r²SCAN+rVV10 gives a gain peak (mostly the O-H stretch of hydrogen-bonded OH bonded to two Zn) in the infrared difference spectrum (after less before, reacting groups only, field normal to the surface, 20 cm-1 line width) of the step O-H* + AlMe3 → O-AlMe2* + CH4 on amorphous InGaZnO4 slab bearing 6.9 OH per square nanometer of surface (slab model with a cell area of 1.2 nm²) (remark: not checked against measurements; one small patch, and a learned potential made the glass; the product may have lower forms) a ΔIIR gained per cell (equal-height single line) of 24 km/mol.
r²SCAN+rVV10 gives a gain peak (mostly the symmetric C-H stretch of CH3 bonded to O) in the infrared difference spectrum (after less before, reacting groups only, field normal to the surface, 20 cm-1 line width) of the step O-Hf(OMe)3* + H2O → O-Hf(OH)(OMe)2* + MeOH (earlier: Hf(OMe)4 monomer binds at O-H and loses OMe as MeOH) on α-cristobalite SiO2(101) slab bearing 4.9 single silanols (≡Si-OH) per square nanometer of surface (slab model with a cell area of 1.6 nm²) (remark: not checked against measurements; the product may have lower forms) a ΔIIR gained per cell (equal-height single line) of 4.1 km/mol.